Computed values

rev-vdW-DF2 predicts that cyclo[CH2CH2CH2CH2CH2] adsorbed on N-terminated ε-TaN(10-11) has a minimum adsorbate–surface C–Ta distance of 2.70 Å, a minimum adsorbate–surface H–Ta distance of 2.15 Å and a longest carbon-carbon bond length in the adsorbate of 1.55 Å.